Crystal  System  Functional  Remark  Stable charge state q for any EF in the a-In3GaZn2O8 gap [e]
H_i near the a-Al2O3/a-In3GaZn2O8 interface  d = 0.2 Å from interface 2 into a-Al2O3, bonding: 1 O (q = +1), 1 Ga (q = -1)  HISS  one site in one model; shallow levels aren't counted; its depth differs with its charge  1